PET-OMat-S (machine-learned potential) predicts that intermetallic Ni9AlSn2 [I4/mmm, No. 139] (I4/mmm order with 67% unlike pairs) has a bulk modulus of 168 GPa.

DFT (r2SCAN) gives Mg2Hg3SeSTe3 [C2221] a formation energy of -0.53 eV/atom.

rev-vdW-DF2 predicts that Co2CrS4 [I-42m] has a formation energy of -0.58 eV/atom.

vdW-DF3-opt2 gives CaAsF [Cmcm] a calculated band gap of 0.00 eV.

PET-MAD-S 1.6 (machine-learned potential) gives Pb2Ca2SbBiSe [I4mm, No. 107] a lowest optical phonon at the zone centre (negative if imaginary) of -54.25 cm⁻¹.

hybrid DFT (HSE06) predicts that intermetallic La2Rh4CoBi3 [P-4m2, No. 115] has a formation energy of -0.70 eV/atom.

PBEsol+DMFT predicts that hexagonal Ni3Sn has a largest lasting moment of a d shell in the paramagnet of 0.087 μB, a largest instantaneous moment of a d shell of 0.985 μB and a mass enhancement of the quasiparticles of 1.517.

PET-MAD-S 1.6 (machine-learned potential) predicts that the magnesium titanium carbide MgTi3C [Pm-3m, No. 221] has a shear modulus (Hill average) of 90.66 GPa, a Young's modulus (Hill average) of 228.3 GPa, an elastic constant C11 of 287.2 GPa, an elastic constant C12 of 93.29 GPa, an elastic constant C44 of 86.68 GPa and a Poisson's ratio (Hill average) of 0.259.

DD-PBE0 gives Al5GaN5As [P1, No. 1] a calculated band gap of 2.07 eV.

WC predicts that intermetallic TaRu2 [P6422, No. 181] has a density of states within about 0.2 eV of the Fermi level of 1.221 states/eV per atom.

BEEF-vdW gives intermetallic Pd3Au2Ga2 [C2/m, No. 12] a formation energy of -0.37 eV/atom.

rev-vdW-DF2 predicts that Ge2ZrF8 [C2/m, No. 12] (+1% uniaxial strain along [010], other dimensions held) (remark: doubtful) has an electron effective mass of 1.36 m_e.